1. Cl6PtW in P2/m, No. 10: r²SCAN+rVV10 density 5.29 g cm⁻³, energy relative to the most stable decomposition products 159 meV per atom, crystal binding energy relative to isolated atoms 3.62 eV atom⁻¹
2. MgSc3Si in P21/c, No. 14: r2SCAN meta-GGA density 2.85 g cm⁻³, energy relative to the most stable decomposition products 60 meV per atom, crystal binding energy relative to isolated atoms 4.08 eV atom⁻¹, density of states at the Fermi energy 0.75 per eV per atom
3. CrY in P6/mmm, No. 191: r2SCAN meta-GGA density 4.17 g cm⁻³, energy relative to the most stable decomposition products 356 meV per atom, crystal binding energy relative to isolated atoms 3.45 eV atom⁻¹, density of states at the Fermi energy 0.57 per eV per atom
4. CrF4Na3 in Pm-3m, No. 221: r²SCAN+U density 3.20 g cm⁻³, energy relative to the most stable decomposition products 282 meV per atom, density of states at the Fermi energy 0.16 per eV per atom
5. CCaNi in P21/m, No. 11, NSP calculation: r2SCAN meta-GGA density 4.15 g cm⁻³, crystal binding energy relative to isolated atoms 4.84 eV atom⁻¹, density of states at the Fermi energy 0.468 per eV per atom
6. CuLa2S5Sc in Pnma, No. 62, NSP calculation: r²SCAN+rVV10 density 4.83 g cm⁻³, crystal binding energy relative to isolated atoms 5.64 eV atom⁻¹
7. ZrOSe in P213: r²SCAN+rVV10 density 6.25 g cm⁻³, energy relative to the most stable decomposition products 15 meV per atom, crystal binding energy relative to isolated atoms 6.51 eV atom⁻¹
8. Co2Cu3N3Sr2 in P4mm, No. 99: r2SCAN meta-GGA density 5.50 g cm⁻³, energy relative to the most stable decomposition products 89 meV per atom, crystal binding energy relative to isolated atoms 4.19 eV atom⁻¹
9. AlB2Ir4Mn in R-3m, No. 166: r2SCAN meta-GGA density 14.70 g cm⁻³, energy relative to the most stable decomposition products 116 meV per atom, crystal binding energy relative to isolated atoms 6.40 eV atom⁻¹, density of states at the Fermi energy 0.33 per eV per atom
10. PdS3Si in Pbam, No. 55, NSP calculation: rev-vdW-DF2 density 3.63 g cm⁻³
11. As4Cu3W in Cmc21, No. 36: r²SCAN+rVV10 density 8.96 g cm⁻³, energy relative to the most stable decomposition products 128 meV per atom, crystal binding energy relative to isolated atoms 4.04 eV atom⁻¹, density of states at the Fermi energy 0.42 per eV per atom
12. Ga3MoZr in P6222, No. 180: r2SCAN meta-GGA density 7.88 g cm⁻³, energy relative to the most stable decomposition products 107 meV per atom, crystal binding energy relative to isolated atoms 4.32 eV atom⁻¹, density of states at the Fermi energy 0.40 per eV per atom
13. Al2S4Ti in P-3m1, No. 164: r²SCAN+rVV10 density 2.71 g cm⁻³, energy relative to the most stable decomposition products 79 meV per atom, crystal binding energy relative to isolated atoms 4.84 eV atom⁻¹, density of states at the Fermi energy 0.06 per eV per atom
14. O6Sc2SnTi in P21/m, No. 11: r²SCAN+rVV10 density 4.34 g cm⁻³, energy relative to the most stable decomposition products 73 meV per atom, crystal binding energy relative to isolated atoms 6.58 eV atom⁻¹
15. FeO6Sc3 in C2, No. 5: r²SCAN+U density 4.13 g cm⁻³, energy relative to the most stable decomposition products 22 meV per atom
16. BaLa2O12Re4 in Pm, No. 6: HSE06 hybrid DFT density 9.07 g cm⁻³, energy relative to the most stable decomposition products 130 meV per atom
17. BiFO6P2 in P21/c, No. 14: r²SCAN+rVV10 density 4.78 g cm⁻³, energy relative to the most stable decomposition products -1 meV per atom, crystal binding energy relative to isolated atoms 5.03 eV atom⁻¹
18. Br7GePtSm in Ibam, No. 72: r²SCAN+rVV10 density 4.55 g cm⁻³, energy relative to the most stable decomposition products 90 meV per atom
19. Ag2AlInO4 in Pbcn, No. 60: r2SCAN meta-GGA density 6.87 g cm⁻³, energy relative to the most stable decomposition products 35 meV per atom, crystal binding energy relative to isolated atoms 4.56 eV atom⁻¹
20. Mn2RhTi in P4/mmm, No. 123: r2SCAN meta-GGA density 7.48 g cm⁻³, energy relative to the most stable decomposition products 55 meV per atom, crystal binding energy relative to isolated atoms 4.55 eV atom⁻¹, density of states at the Fermi energy 0.54 per eV per atom
21. BeCMo2N2 in R3m, No. 160: r2SCAN meta-GGA density 7.13 g cm⁻³, energy relative to the most stable decomposition products 37 meV per atom, crystal binding energy relative to isolated atoms 6.01 eV atom⁻¹, density of states at the Fermi energy 0.11 per eV per atom
22. C6HfTi5 in C2/m, No. 12: r2SCAN meta-GGA density 6.42 g cm⁻³, energy relative to the most stable decomposition products 30 meV per atom, crystal binding energy relative to isolated atoms 7.26 eV atom⁻¹, density of states at the Fermi energy 0.13 per eV per atom
23. AgAlTe4Zn2 in I-42m, No. 121: r²SCAN+rVV10 density 5.52 g cm⁻³, energy relative to the most stable decomposition products 5 meV per atom, crystal binding energy relative to isolated atoms 3.00 eV atom⁻¹
24. O6RuW in R-3, No. 148: r²SCAN+rVV10 density 6.54 g cm⁻³, energy relative to the most stable decomposition products 126 meV per atom, crystal binding energy relative to isolated atoms 5.54 eV atom⁻¹, density of states at the Fermi energy 0.39 per eV per atom